Q: What does r²SCAN give for grain-boundary O in bcc W, S3 (111)[1-10] symmetric tilt boundary (preferred segregation site, areal solute density 1/0.70 nm⁻²)?
A: The distance from the O solute to the nearest W atom is 2.15 angstrom, the QTAIM charge of the O solute is -1.28 e and the Voronoi volume VV of solute O is 11.5 Å3.